We ran r2SCAN meta-GGA on tetragonal Sc₃Ir₂Pt in #123 and found that its C11 is 256 GPa, its C12 is 105 GPa, its C13 is 143 GPa, its C33 is 231 GPa, its C44 is 76.4 GPa and its C66 is 70.0 GPa.
When monoclinic K₂NbI₈ in #12 is calculated with r²SCAN+rVV10, the ωp is 2.16 eV, the RMS Fermi velocity is 6.58 ×10⁵ m/s, the ρ·λ is 106 ×10⁻¹⁶ Ω m², the lowest free-carrier plasma energy is 0.09 eV, the maximum plasma frequency is 3.74 eV and the figure of merit ρλ along the optimal transport axis is 35.6 ×10⁻¹⁶ Ω m².
We ran r2SCAN meta-GGA on GdZnSbO in P4/nmm and found that its E(VB) − E(VB−1) in the spin channel of the valence-band maximum is 0.00 eV.
We ran r²SCAN+rVV10 on monoclinic Rb₃La₂PuSe₆ in #12 and found that its electron effective mass is 28.00 mₑ.
When orthorhombic cesium tetrafluoroborate (CsBF₄) in #62 is calculated with r2SCAN meta-GGA, the average Bader volume of Cs is 35.5 Å^3, the average Bader volume of B is 1.0 Å^3 and the average Bader volume of F is 16.6 Å^3.
When monoclinic MgTiO(BO₃) in #14 is calculated with r²SCAN+U, the Ti 3d orbital occupancy per atom is 2.1, the occupied Ti 3d band center relative to the valence band maximum is -3.10 eV, the B 2p orbital occupancy per atom is 1.0, the occupied B 2p band center relative to the valence band maximum is -6.82 eV, the O 2p orbital occupancy per atom is 5.1 and the occupied O 2p band center relative to the valence band maximum is -5.06 eV.
We ran r²SCAN+rVV10 on orthorhombic AgScSnTe₃ in #63 and found that its total DOS at the Fermi energy calculated with SOC is 0.008 per eV per atom.
When rhombohedral Cs₄La₃PaS₈ in #166 is calculated with r²SCAN+rVV10, the atomic volume is 31.5 Å³ per atom.
When orthorhombic LaV₃O₉ in #20 is calculated with HSE06 hybrid DFT, the computed bandgap is 4.14 eV.
When monoclinic Ag₃MnO₄ in #12 is calculated with r²SCAN+U, the mean Bader effective charge QB of Ag is 0.72 e, the mean Bader effective charge QB of Mn is 2.00 e and the mean Bader effective charge QB of O is -1.04 e.
We ran r2SCAN meta-GGA on monoclinic La₃YCo in #12 and found that its atomic volume is 31.9 Å³ per atom.
When tetragonal Ni₂Pt₃Cu in #123 is calculated with r2SCAN meta-GGA, the zz component of the Ni electric-field-gradient tensor in its principal axis system is 3.77 ×10²¹ V/m², the asymmetry parameter of the electric field gradient at Ni is 0.00, the Ni quadrupolar coupling constant CQ (absolute value) is 14.8 MHz, the highest Ni NQR frequency is 7.39 MHz, the zz component of the Cu electric-field-gradient tensor in its principal axis system is -0.60 ×10²¹ V/m² and the asymmetry parameter of the electric field gradient at Cu is 0.00.
When monoclinic MgI₂·2H₂O in #12 is calculated with r²SCAN+rVV10, the mean Bader effective charge QB of Mg is 1.74 e, the mean Bader effective charge QB of O is -1.32 e, the mean Bader effective charge QB of H is 0.61 e and the mean Bader effective charge QB of I is -0.77 e.
We ran r2SCAN meta-GGA on monoclinic ScAg₃Au in #8 and found that its ΔHf is -0.33 eV/atom.
When orthorhombic La₃AuN in #46 is calculated with r²SCAN+rVV10, the atomic volume is 25.4 Å³ per atom.
When tetragonal Ca₃In₁₂Ga in #123 is calculated with r2SCAN meta-GGA, the CIELAB lightness is 94, the CIELAB a* (+ red, − green) is 0.00, the CIELAB yellow-blue coordinate b* is 2 and the CIE 1976 a,b chroma is 2.